Calculated properties

Task: estimate the rev-vdW-DF2 result for orthorhombic Ba-Sr-Au-In compound Ba₂SrAu₃In₉ [Fmm2, no. 42].
Answer: density of states within about 0.4 eV of the Fermi level 0.418 states/eV per atom

Task: estimate the DFT-r2SCAN result for orthorhombic tungsten aluminum sulfide WAlS₄ [Cmmm, no. 65].
Answer: density of states within about 0.2 eV of the Fermi level 0.580 states/eV per atom